{"compound": "a-SiO2 slab with 4.1 surface OH per nm²", "system": "reaction OH* + PhPO3H2 → C6H6O3P* + H2O (PhPO3H2 = phenylphosphonic acid), supercell area of 1.45 nm²", "method": "rev-vdW-DF2//r2SCAN+rVV10", "remark": "r2SCAN+rVV10 missed its lab check on barriers; one patch of a glass that a learned potential made; the slab has a lower form", "activation barrier from the adsorbed state [eV]": 0.83, "transition-state energy relative to the separated reactants [eV]": -0.75}
{"compound": "Si(110) surface with each topmost Si atom capped by one hydrogen atom", "system": "reaction Si-H* + SiH3Cl → Si-SiH2Cl* + H2, supercell area of 1.25 nm²", "method": "ωB97M-V//r2SCAN+rVV10", "remark": "r2SCAN+rVV10 missed its lab check on barriers", "activation barrier from the adsorbed state [eV]": 2.53, "transition-state energy relative to the separated reactants [eV]": 2.26}
{"compound": "adsorbate-free Si0.5Ge0.5(100) with p(2×2) dimer buckling", "system": "reaction Ge2H6 → GeH2(GeH3)* + H*, supercell area of 1.22 nm²", "method": "optB88-vdW//r2SCAN+rVV10", "remark": "r2SCAN+rVV10 missed its lab check on barriers; a lower path may exist; one random arrangement of the alloy", "activation barrier from the adsorbed state [eV]": 0.30, "transition-state energy relative to the separated reactants [eV]": -0.39}
{"compound": "bare Re(0001)", "system": "etch step SF6(g) → 3 F (each on 1 Re) + SF3 (near the surface, with no covalent bond to it), where the SF3 is held as a cation (SF6 breaking its S-F bond), 1.05 nm² cell", "method": "r2SCAN+rVV10", "remark": "not checked against measurements", "activation energy from the adsorbed state [eV]": 0.23, "transition-state energy relative to the separated reactants [eV]": -0.09, "reverse reaction barrier [eV]": 2.73, "overall energy barrier (largest energy rise from any state to any later state) [eV]": 0.23}
{"compound": "β-phase Si3N4(0001) with surface group densities of 6.0 nm⁻² (NH2) and 6.0 nm⁻² (NH)", "system": "reaction N-H* + N-SiH2(NEt2)* → (N)2SiH2* + HNEt2 (later ligand exchange; following N-H* + SiH2(NEt2)2 → N-SiH2(NEt2)* + HNEt2; the grafted Si is bonded to one NH of the surface), surface supercell of 1.50 nm²", "method": "r2SCAN+rVV10", "remark": "this method missed its lab check on barriers", "forward activation energy [eV]": 1.90, "Eb,rev referenced to the adsorbed products [eV]": 1.60}
{"compound": "RuAl(110), terrace coverage 4.0 F/nm²", "system": "etch step *AlF + *F → AlF2(g) (the Al is an adatom, and takes F from the terrace), cell area 1.00 nm²", "method": "RPBE//r2SCAN+rVV10", "remark": "not checked against measurements; a higher saddle may lie on the way; its electronic state is in doubt; r2SCAN+rVV10's magnetism here may be an artefact", "barrier height [eV]": 0.11, "reverse barrier height referenced to the adsorbed products [eV]": 0.58}
{"compound": "TiN(100) clean surface", "system": "reaction HfCp(NMe2)3 → Hf(C5H5)(NMe2)2* + NMe2* (dissociative adsorption), surface supercell of 1.16 nm²", "method": "RPBE//r2SCAN+rVV10", "remark": "r2SCAN+rVV10 missed its lab check on barriers; crowded by its periodic images; its electronic state is in doubt", "activation energy from the adsorbed state [eV]": 0.67, "transition-state energy relative to the separated reactants [eV]": 2.35, "Ea,rev [eV]": 1.28, "overall activation energy, largest rise from any state to a later one [eV]": 2.35}
{"compound": "a-TiO2 slab with 4.1 surface OH per nm²", "system": "reaction C2H5O* + H2O → EtOH + OH* at a full inhibitor layer of ethanol (bound by EtOH + OH* → C2H5O* + H2O; 4.1 per nm²), supercell area of 1.46 nm²", "method": "r2SCAN+rVV10", "remark": "this method missed its lab check on layers' densities and losses; one patch of a glass that a learned potential made", "activation barrier from the adsorbed state [eV]": 0.80, "transition-state energy relative to the separated reactants [eV]": -0.07, "ΔEr for forming the adsorbed products from the non-interacting reactants [eV]": -0.40, "reaction energy from the separated reactants to the separated products [eV]": 0.34, "desorption energy of the gaseous by-product [eV]": 0.74}
{"compound": "Ge(110), with one H on each top Ge atom", "system": "etch step (*Ge)(*GeH)GeF2 + HF(g) + H2O(g) → (*Ge)GeF3 + *GeH2 + H2O(g) (HF breaking the Ge-Ge chain bond, with H2O as the proton's relay; once the site has reacted with 1 HF), 1.36 nm² cell", "method": "HSE06-D3(BJ)//r2SCAN+rVV10", "remark": "r2SCAN+rVV10 missed its lab check on barriers", "activation energy from the adsorbed state [eV]": 1.82, "transition-state energy relative to the separated reactants [eV]": 0.94, "reverse activation barrier with respect to the adsorbed final state [eV]": 0.99}
{"compound": "W(110) with 3.5 F per nm² on its terrace", "system": "etch step *WF + *F → WF2(g) (the W is an adatom, and takes F from the terrace), 1.13 nm² cell", "method": "r2SCAN+rVV10", "remark": "not checked against measurements", "barrier height [eV]": 0.71, "reverse barrier height referenced to the adsorbed products [eV]": 0.90}
{"compound": "F-terminated m-HfO2(-111) (18.3 F nm⁻²)", "system": "ligand transfer F* + SiCl2(CH3)2 → Cl* + SiFCl(CH3)2, which hands Cl to a top Hf atom (originally bonded to 5 F and 3 O), cell area 1.31 nm²", "method": "r2SCAN+rVV10", "remark": "this method missed its lab check on barriers; a lower path may exist; the starting site has a lower form; the surface is metastable, as it has a lower form", "activation energy from the adsorbed state [eV]": 1.38, "transition-state energy relative to the separated reactants [eV]": 0.81, "Ea,reverse relative to an intermediate [eV]": 0.69}
{"compound": "a-Al2O3 slab with 7.2 surface OH per nm²", "system": "reaction C5H15N2OSi* + H* → C5H16N2OSi at a full inhibitor layer of tris(dimethylamino)(methyl)silane (bound by SiMe(NMe2)3 + H* → SiC5H15N2* + C2H7N; 1.8 per nm²), supercell area of 1.11 nm²", "method": "r2SCAN+rVV10", "remark": "this method missed its lab check on layers' densities and losses; one patch of a glass that a learned potential made; the slab has a lower form", "barrier height [eV]": 0.77, "reaction energy with products adsorbed [eV]": 0.68, "ΔEr (gaseous product desorbed) [eV]": 1.91, "desorption energy of the gaseous by-product [eV]": 1.23}
{"compound": "bare copper(111)", "system": "reaction SiMe3(NEt2) → SiMe3* + NEt2* (SiMe3(NEt2) = (diethylamino)trimethylsilane), supercell area of 0.88 nm²", "method": "rev-vdW-DF2//r2SCAN+rVV10", "remark": "r2SCAN+rVV10 missed its lab check on barriers; crowded by its periodic images", "activation barrier from the adsorbed state [eV]": 1.99, "transition-state energy relative to the separated reactants [eV]": 1.33}
{"compound": "fluorinated wz-ZnO(10-10), 11.9 F nm⁻²", "system": "ligand transfer F* + SiHCl(CH3)2 → Cl* + SiHF(CH3)2, which hands Cl to a top Zn atom (originally bonded to 4 F and 1 O), cell area 1.34 nm²", "method": "ωB97M-V//r2SCAN+rVV10", "remark": "r2SCAN+rVV10 missed its lab check on barriers; a lower path may exist; the surface is metastable, as it has a lower form", "activation energy from the adsorbed state [eV]": 0.53, "transition-state energy relative to the separated reactants [eV]": -0.08, "reverse barrier height referenced to the adsorbed products [eV]": 0.97, "overall activation energy with desorption included, taken as the largest climb from any state to a later one [eV]": 0.53}
{"compound": "Pt(111) with 0.9 F per nm² on its terrace", "system": "etch step *PtF + *F → PtF2(g) (the Pt is an adatom, and takes F from the terrace), 1.07 nm² cell", "method": "r2SCAN+rVV10", "remark": "not checked against measurements; its electronic state is in doubt", "barrier height [eV]": 0.28}
{"compound": "fivefold site on the (01-12) surface of GaF3", "system": "ligand transfer F* + Si(CH3)4 → CH3* + SiF(CH3)3, which hands CH3 to a top Ga atom (originally bonded to 5 F), cell area 2.01 nm²", "method": "ωB97M-V//r2SCAN+rVV10", "remark": "r2SCAN+rVV10 missed its lab check on barriers", "activation energy from the adsorbed state [eV]": 0.63, "transition-state energy relative to the separated reactants [eV]": -0.36, "reverse barrier height referenced to the adsorbed products [eV]": 1.27, "overall activation energy with desorption included, taken as the largest climb from any state to a later one [eV]": 1.51}
{"compound": "SiOCN (amorphous, 11 at% H, model formula Si40O40N18C10H14)", "system": "reaction Si-C + NH3 → Si-NH2 + H-C of one molecule with one Si-C bond, averaged over 3 representative bonds", "method": "PBE0-D3(BJ) on r2SCAN+rVV10 geometries", "remark": "barely checked against measurements; the glass is a bond-switching model; probably about 0.2 eV too low, to judge by coupled cluster on molecules; at some sites it includes the molecule's move from another atom, where it may react more easily", "barrier height from the molecule's lowest-energy configuration adjacent to the bond [eV]": 2.63}
{"compound": "Mo(110) with 3.6 Cl per nm² on its terrace", "system": "etch step *MoOCl2 + *Cl → MoOCl3(g) (the Mo is an adatom, and takes Cl from the terrace), 1.12 nm² cell", "method": "rev-vdW-DF2//r2SCAN+rVV10", "remark": "not checked against measurements; a higher saddle may lie on the way; the saddle may be that of another motion", "barrier height [eV]": 0.74}
{"compound": "clean Si(001)-2×1 with −3.0% in-plane biaxial strain", "system": "reaction C (second layer) + Si (top layer) → C (top layer) + Si (second layer) (direct exchange between the top two layers; the two bonded atoms swap places directly, with no adatom or vacancy to help), surface supercell of 2.22 nm²", "method": "HSE06-D3(BJ)//r2SCAN+rVV10", "remark": "not checked against measurements; a bare dimer is flat rather than buckled in some state", "forward activation energy [eV]": 2.89, "Ea,rev [eV]": 2.98}
{"compound": "hydroxylated MgO(111) with 13.1 bridging OH per nm²", "system": "reaction O-H* + HfCl4 → O-HfCl3* + HCl (first ligand exchange), surface supercell of 0.91 nm²", "method": "ωB97M-V//r2SCAN+rVV10", "remark": "r2SCAN+rVV10 missed its lab check on barriers", "activation energy from the adsorbed state [eV]": 0.62, "transition-state energy relative to the separated reactants [eV]": -2.03, "Eb,rev referenced to the adsorbed products [eV]": 0.58}
{"compound": "a-Si2N2O surface with 1.7 NH2 nm⁻², 3.4 OH nm⁻² and 3.4 NH nm⁻²", "system": "reaction N-H* + MoOCl4 → N-MoOCl3* + HCl, supercell area of 1.18 nm²", "method": "r2SCAN+rVV10", "remark": "this method missed its lab check on barriers; a lower path may exist; its edge-sharing tetrahedra may be unusually reactive; one patch of a glass that a learned potential made; other bonds change too; the slab has a lower form", "activation barrier from the adsorbed state [eV]": 0.92, "transition-state energy relative to the separated reactants [eV]": -0.22}
{"compound": "Ru(0001)-(2×2)-O surface (0.25 ML, hcp sites)", "system": "reaction MoO2Cl2 → MoO2Cl* + Cl* (dissociative adsorption), surface supercell of 1.01 nm²", "method": "RPBE//r2SCAN+rVV10", "remark": "r2SCAN+rVV10 missed its lab check on barriers; a barrierless path may exist; the path was followed in a higher electronic state", "activation energy from the adsorbed state [eV]": 0.25, "transition-state energy relative to the separated reactants [eV]": 0.16, "Ea,rev [eV]": 0.20}